DFT results

At the r²SCANh level, a neutral Br vacancy (5-fold site) in Na2SnBr4 in Cmmm (28-atom cell) (remark: doubtful) shows a computed widest gap near the Fermi level of 1.745 eV.

At the DFT-HSE06 level, the Si_Ge defect in Ca2 Ge1 S4 in Ama2, No. 40 (1 out of 4) shows a computed widest gap near the Fermi level of 3.690 eV and a computed gap between filled and empty levels of 3.690 eV.